First-principles data

Q: What does DFT (r2SCAN) give for NiSO4·H2O [C2/c]?
A: The formation energy per atom is -1.33 eV atom⁻¹.